DFT results

Within RPBE, N diffusing along the (11-24)[1-100] STGB of hcp Ru (remark: the same calculation in r2SCAN missed its lab check) is found to have a segregation energy referenced to the solute's lowest-energy site in bulk Ru (negative values favor segregation) of -1.66 eV.